bare TiN(100) versus amorphous SiO2 with 4.1 OH per nm², initial uptake of bis(tert-butylimido)bis(dimethylamido)molybdenum after the inhibitor butanal (100 Pa; a layer with a one-molecule gap in each cell wherever it stays), precursor at 10 Pa by transition-state theory on optB88-vdW//r²SCAN+rVV10 (no better than guessing on published processes) (remark: r2SCAN+rVV10 missed its lab check on sticking probabilities; first steps on ideal surfaces, not a film's selectivity; one patch of a glass that a learned potential made; the limits are for a further step that takes 1 s or no time; the slab has a lower form; this approach missed its lab check on selectivity; uptake on SiO2 may be too high; uptake on TiN(100) is rough) -> lower limit of log10 of the uptake rate on TiN(100) over that on SiO₂ at 350 °C -23.9, upper limit of the common logarithm of the ratio of the uptake rate on the (100) surface of TiN to that on SiO₂ at 350 °C -21.5